Calculated properties

Calculations on a V_{Cu} center in AlCu2InS4 [I-42m, No. 121] (growth conditions most conducive to defect formation) with r2SCAN with HSE06 band edges yield a defect formation energy E^f for a mid-gap Fermi level of 0.05 eV.

With r2SCAN with HSE06 band edges, we obtain for a Cu_{Ag} center in AgAl2CuS4 [I-42m, No. 121] (growth conditions most conducive to defect formation) a defect formation energy E^f for a mid-gap Fermi level of -0.09 eV.

With r2SCAN with HSE06 band edges, we obtain for N on P's site in Cu4SnP10 [R3m] (site 9b at 0.16 0.84 0.83, in the growth that favours it most) a defect formation energy E^f for a mid-gap Fermi level of 1.63 eV.

With r2SCAN with HSE06 band edges, we obtain for S vacancy in KNaS [Pnma] (in the growth that favours it most) (remark: further charges may be stable) a defect formation energy E^f for a mid-gap Fermi level of 0.10 eV.

With r2SCAN with HSE06 band edges, we obtain for a N_{i} center in orthorhombic magnesium silicon nitride (growth conditions most conducive to defect formation) a defect formation energy E^f for a mid-gap Fermi level of 5.34 eV.

Calculations on a N_{S} center in HgMg2S4Zn [I-42m, No. 121] (growth conditions most conducive to defect formation) with r2SCAN with HSE06 band edges yield a defect formation energy E^f for a mid-gap Fermi level of 3.63 eV.

Calculations on a P_{N} center in wurtzite boron nitride (growth conditions most conducive to defect formation) with r2SCAN with HSE06 band edges yield a defect formation energy E^f for a mid-gap Fermi level of 5.58 eV.

With r2SCAN+rVV10 with HSE06 band edges, we obtain for a Co_{Zn} center in zinc telluride (ZnTe) [P63mc, No. 186] (2b site at fractional coordinates 1/3, 2/3, 0.12, optimal growth conditions for forming this defect) (remark: further charges may be stable) a defect formation energy E^f for a mid-gap Fermi level of 0.37 eV.